Computed values

formula	case	method	remark	result
O vacancy near the interface of a SiO$_{2}$ layer on the polar faces of Al$_{0.25}$Ga$_{0.75}$N	4.1 Å into the amorphous SiO2 from interface 2, the N face, (000-1), of Al0.25Ga0.75N against SiO2, at a site bonded to 2 Si	HISS	one site in one model; the same calculation in HSE06 missed its lab check	transition level above valence band of Al0.25Ga0.75N (+2/0) 1.58 eV
Si-on-Ga substitution near the Si$_{3}$N$_{4}$/polar Al$_{0.25}$Ga$_{0.75}$N interfaces	1.5 Å into the Al0.25Ga0.75N from interface 2, the N face, (000-1), of Al0.25Ga0.75N against Si3N4, at a site bonded to 4 N	TASK	one site in one model; one charge is only metastable; the same calculation in HSE06 missed its lab check	transition level above valence band of Al0.25Ga0.75N (+1/-1) 3.96 eV